Compound  Functional  Remark  n-type SBH [eV]  p-type SBH [eV]
GaAs(110) covered by TaGe$_2$  r2SCAN with HSE06 band edges  this method failed a lab check: a barrier's change between two contacts on one III–V crystal; this method failed a lab check: a barrier's change between two nitrides or other such compounds on Si or Ge  0.41  0.82
Pm-3m ScPt3(111) on P3121 AlAsO4(0001)  r2SCAN+rVV10 with HSE06 band edges  this method failed a lab check: a barrier's change between two metals on one substrate  1.74  4.50